First-principles data

Task: estimate the r2SCAN result for argon trapped by the titanium vacancy in TiSi (Pnma) (remark: not checked against measurements; the small cell strains the interstitial, raising its energy).
Answer: log₁₀(N_vac/N_host) for a trapped Ar fraction of 0.5 at T = 100 °C -61.4, log₁₀(N_vac/N_host) for a trapped Ar fraction of 0.5 at T = 400 °C -34.3 and log₁₀(N_vac/N_host) for a trapped Ar fraction of 0.5 at T = 800 °C -21.8

Task: estimate the r2SCAN result for an O atom (bonded to 3 In and 1 Ga; 2.82 Å from the defect) at interstitial H (charge -1; as H on metal; nearest metals Ga at 1.7 Å, Ga at 1.9 Å, Ga at 2.8 Å, Ga at 2.9 Å and In at 3.3 Å) in amorphous InGaZnO_x (In/Ga/Zn molar ratio 3/2/1) (remark: not checked against measurements; a learned potential made the glass; usually not the lowest form at this charge; without the cell's charged background, about 0.2 eV higher per unit of positive charge; with the core hole its sign may differ).
Answer: initial-state oxygen 1s core-electron binding energy minus its mean value in the film without defects -0.17 eV and ΔEB(O 1s, initial state) with respect to the same site in the defect-free cell -0.08 eV

Task: estimate the r2SCAN+rVV10 result for the etch step (*O)3Si(OH) + H2O(g) → (*O)2Si(OH)2 + *OH (H2O breaking the Si-O back bond) on α-cristobalite SiO2(101) with 4.9 NH2 per nm² (1.63 nm² cell) (remark: the surface is metastable, as it has a lower form).
Answer: vibrational zero-point correction to ΔE‡ with respect to the pre-reaction adsorption complex -0.13 eV, ZPE correction to the transition-state energy relative to the separated reactants -0.01 eV, ZPE correction to the reactant adsorption energy 0.12 eV and ZPE correction to ΔE_rxn (product relative to separated reactants) 0.10 eV

Q: What does RPBE//r2SCAN+rVV10 give for the reaction Mg(C5H5)2(g) + H* → MgC5H5* + C5H6(g) (exchange with a surface group; the molecule's C atom bonds to the surface group's H atom, and the rest of the molecule stays on the surface) at a surface N adatom on H-covered Al0.25Ga0.75N(0001)-2×2 with N adatoms (1.04 nm² cell) (remark: not checked against measurements; a higher saddle may lie on the way; one random arrangement of the alloy; the saddle covers only a later part of the step; the saddle covers only part of the step)?
A: The ΔE‡_rev (adsorbed products) is 0.85 eV.

Q: What does LDA on r2SCAN+rVV10 geometries give for a substrate-free GeO2 film (tetragonal rutile, P42/mnm) with (110) orientation and 6 layers of cations (2×1 cell with bare faces: 2 Al substituted for Ge, 1 V_O, 36 Å² cell, dopant layer = 2nd cation layer from the surface) (remark: the same calculation in r2SCAN+rVV10 missed its lab check)?
A: The E_seg (referenced to the film center, negative if favorable) is -0.094 eV per Al.

Task: estimate the RPBE on r2SCAN+rVV10 geometries result for a shorted capacitor of wurtzite Zn0.67Mg0.33O (0001) between C-ended TiC(111) electrodes (8 cation planes thick, ordered alloy with zigzag chains of the rarer cation, rock-salt TiC strained to fit the film, single domain) (remark: the same calculation in HSE06 missed its lab check; the electrode is strained by up to 6.1%; an electrode reconstructed; an interface reacted; a band edge may be pinned at the Fermi level).
Answer: φBn at the interface where P points from the electrode into the film 1.36 eV, electron Schottky barrier height with polarization pointing toward the interface 0.21 eV, Schottky barrier for holes ΦBp (P away from the contact) 0.50 eV and hole SBH at the interface on the head side of the polarization vector 1.65 eV

Q: What does rev-vdW-DF2 give for the reaction CH3NC(CH3)O* + O* → CH3C(O)NCH2* + OH* on Cu(111)?
A: The length of the breaking C-H bond in the transition state is 1.54 Å, the forming H-O bond distance at the TS is 1.10 Å, the absolute value of the transition-state imaginary frequency, frozen slab is 738 cm-1, the total net Bader charge of the adsorbed species in the TS geometry is -1.17 e and the ZPVE correction to the forward barrier height is -0.16 eV.

Task: estimate the RPBE//r2SCAN+rVV10 result for a neutral Al atom on Si's site in strained H:Si(001)-2×1 (ε∥ = −3.0%) (simulation cell of area 2.22 nm²) (remark: r2SCAN+rVV10 missed its lab check).
Answer: segregation energy from the ninth atomic layer to the top atomic layer (negative if favourable) -0.24 eV, energy to move the atom from the ninth to the second atomic layer, negative if favourable -0.04 eV, segregation energy L9 → L3 (between dimer rows), negative if segregation is favoured -0.25 eV, surface segregation energy from the 9th to the 3rd atomic layer (below a dimer row), negative if favored 0.13 eV, E(layer 4, between dimer rows) − E(layer 9), negative if favorable -0.15 eV and segregation energy, ninth to fourth atomic layer beneath a dimer row, negative values favorable 0.17 eV

Task: estimate the HSE06 ΔSCF on r2SCAN+rVV10 geometries result for an N atom (in C6H18N3Sn; bonded to 2 C and Sn; one of 3 alike) of reacted Sn(NMe2)4 (split into C6H18FN3Sn (with F from the slab, with no bond to the surface) and C2H6N (on Si)) on Si(100)-(2×1):F with F–Si–Si–F dimers (coverage = 0.85/nm2) (remark: its lab check passed, but had no case like this; other products may be lower).
Answer: N 1s BE (vs. E_vac of the adsorbate-free surface, one-point calibration to experiment) 404.09 eV

Q: What does r2SCAN+rVV10 give for the band of the bend of OH bonded to two Hf (mixed with the Hf-O stretch of OH bonded to two Hf; the 3rd highest in wavenumber of 3 such; one mode per cell) at the reacting site after the step O-H* + O-MoO2Cl* → (O)2MoO2* + HCl (earlier: MoO2Cl2 binds at O-H and loses Cl as HCl) on OH-terminated monoclinic HfO2(001) (7.6 bridging OH nm⁻²) (simulation cell of 1.1 nm²) (remark: such values missed their lab check in r2SCAN+rVV10; the product may have lower forms; less sure, as it couples to atoms that were held)?
A: The ω_harm is 496 cm-1.

Q: What does ωB97X-D3(BJ) give for the gas-phase oxygen transfer Ir(C2H4)(acac) + N2O → IrO(C2H4)(acac) + N2 (acac: acetylacetonate)?
A: The 298 K reaction entropy at 1 bar is 0.1 J/(mol K) and the ΔZPE of reaction is -5.8 kJ/mol.

Task: estimate the harmonic transition-state theory on r2SCAN+rVV10//rev-vdW-DF2 result for the loss of one H atom from adsorbed HCHO to the Rh(111) surface, leaving HCO* and H*, at a fluorine precoverage of 11.9 atoms per nm² (A = 1.01 nm²) (remark: the same calculation in rev-vdW-DF2 missed its lab check on clean surfaces' barriers; the barrier may be too high, as the path starts above the reactants' lowest state; any barrier to entering the layer is left out; only an estimate, as no saddle converged; the slab's lower magnetic state isn't used).
Answer: log10(reaction probability per collision from the gas) at 300 °C, site blocking by the layer ignored -1.8

Q: What does TASK give for H interstitial adjacent to the In-terminated InAs(001)/Al2O3 interface (2.1 Å into the InAs from interface 2, the lower cation-terminated (001) face of InAs against Al2O3, bonded to 1 As at charge +1, bonded to 1 In at charge -1) (remark: one site in one model; one charge is only metastable; includes a wider rearrangement of the stack; not converged with the cell's size; the same calculation in HSE06 missed its lab check)?
A: The defect transition level (+1/-1) above EV of InAs is 0.61 eV.

Q: What does r2SCAN ΔSCF give for a hydrogen–vacancy defect pair (H(i)–V(C)) in C (Fd-3m) (charge -3, atom: C with 3 C at 1.48 Å, 1.7 Å from the defect) (remark: such values missed their lab check; one k-point can split like atoms by about 0.3 eV)?
A: The C 1s binding energy shift with respect to the pristine bulk is -6.07 eV, the initial-state C 1s binding-energy shift with respect to the pristine crystal is -5.97 eV and the core-hole screening component of the carbon 1s XPS chemical shift vs. the defect-free crystal is -0.10 eV.

Task: estimate the r2SCAN result for Cl(i) migration in PtAl2 (Fm-3m) (Cl substituting for Pt and displacing it when at rest, top saddle along the 3D diffusion path, Cl bonded to 2 Al and 2 Pt, host Al shifted off ideal lattice positions).
Answer: d_min(Cl-Al) 2.26 Å, d_min(Cl-Pt) 2.52 Å, distance from Cl to the nearest ideal Al lattice site (vacant) 1.63 Å and jump length of Cl 1.45 Å

Task: estimate the DD-r2SCAN result for a vacancy–yttrium defect pair (V(O)–Y(Zr)) in HfZrO4 (Pc) (at an O site coordinated by 1 Hf and 2 Zr (mean distance 2.11 Å), magnetic moment 0 μB in charge state +1 and 1 μB in charge state 0) (remark: such values missed their lab check).
Answer: Eem for electron capture at q = +1 (vertical, if radiative) 0.90 eV and vertical photoionization energy for electron emission from charge state 0 3.31 eV

Task: estimate the RPBE//r2SCAN+rVV10 result for the ligand transfer F* + SiHCl(CH3)2 → H* + SiFCl(CH3)2, which hands H to a top Al atom (originally bonded to 2 O and 2 F) on fluorinated α-phase Al2O3(0001) with 10.2 F per square nanometre (cell area 1.37 nm²) (remark: r2SCAN+rVV10 missed its lab check on barriers; the starting site has a lower form).
Answer: forward activation barrier starting from the adsorbed reactant 0.79 eV, transition-state energy relative to the separated reactants 1.01 eV and barrier for the reverse step, starting from the adsorbed products 0.47 eV

Task: estimate the PBEsol on HSE06 geometries result for a vacancy–tin defect pair (V(Ga)–Sn(Ga)) in zinc-blende GaAs (charge 0, spin 1, about Cs symmetry, nucleus: As with 4 Ga at 2.45 to 2.48 Å, 6.84 Å from the atom with the most spin, mean of 2 alike) (remark: probably depends on the cell's size; the isotropic part lacks core polarization; in a test radical the isotropic part was over 25% off the all-electron value).
Answer: A_iso(⁷⁵As) 5.62 MHz and ⁷⁵As dipolar hyperfine coupling A_dip (A∥ = A_iso + 2A_dip) 7.54 MHz

Task: estimate the rev-vdW-DF2 result for gaseous AgC5ClF6N2, the monomer of Ag3(C5ClF6N2)3 (C5ClF6N2 has SMILES FC(F)(F)c1n[n-]c(C(F)(F)F)c1Cl) (from the crystal with space group Pbca, 8 formula units per primitive cell, an ordered model of a disordered crystal).
Answer: dipole moment 7.89 D

Q: What does PBEsol on rescaled r2SCAN geometries give for S migration by the interstitial mechanism in Ni2Al3 (P-3m1) (at rest S takes a site of Ni and pushes that atom out) (remark: not checked against measurements; the lowest interstitial has a host atom off its site, which may take a high barrier to reach; in the undisturbed crystal it would dissolve less, bind to vacancies more strongly and perhaps move faster; reaching this path from the most stable site may cost more)?
A: The activation barrier for 3D migration neglecting zero-point vibrational energy is 2.72 eV and the migration energy Em for three-dimensional diffusion including r2SCAN ZPE is 2.72 eV.

Q: What does r2SCAN+rVV10 give for a C atom (bonded to 3 H and N; one of 2 alike) of intact adsorbed HNMe2 on bare Ge(100), with buckled dimers (p(2×2)) (coverage 0.78 per nm²)?
A: The d_C-H is 1.09 Å, the d_C-N is 1.48 Å and the height above the topmost non-hydrogen atom of the adsorbate-free surface is 1.2 Å.

Q: What does rev-vdW-DF2 give for AlCl adsorbed on Al/Ru-terminated RuAl(110) (remark: this method missed its lab check)?
A: The ΔE_ads (negative for stable adsorption) is -3.02 eV and the energy of formation from Al(s), HCl(g) and H2(g) is -2.63 eV.

Q: What does r2SCAN+rVV10 give for a surface Ti atom (bonded to 5 O, and to O of the adsorbate; 2.5 Å below the adsorbate-free surface's top heavy atom) beside intact adsorbed HCOOH on chlorinated rutile TiO2(110), with 2.6 terminal Cl and 2.6 bridging Cl per nm² (coverage = 0.87/nm2)?
A: The shortest Ti–O bond length is 1.92 Å, the Ti-O bond length (max) is 1.99 Å and the r(Ti_surf–O_ads) is 2.05 Å.

Q: What does LDA give for a 3-layer stack of α-In2Se3-type Ga2Se3 (fourfold side down) in AbBcA BcCaB CaAbC stacking (stacking listed bottom to top, anions in uppercase) (remark: not checked against measurements; rough, as the gap is nearly or fully closed; the LDA lacks long-range dispersion)?
A: The binding energy per pair of adjacent layers is 11.39 meV/Å^2.